1. ReWSe₃S, 2D slab: PBEsol (remark: doubtful: the cell and its end members may not have kept one structure) E_mix (reference: WReS₄ and WReSe₄ sheets of the same type) 10.01 meV per atom